We ran r²SCAN on LaTaSe3 in C2/m, monoclinic and found that its number of 5d electrons per lanthanum atom in filled states is 1.9, its number of 4f electrons per lanthanum atom in filled states is 0.2, its normalized first moment of the occupied La 4f projected density of states about EF is -2.21 eV, its number of 5d electrons per tantalum atom in filled states is 3.9, its normalized first moment of the occupied Ta 5d projected density of states about EF is -2.60 eV and its number of 4p electrons per selenium atom in filled states is 4.5.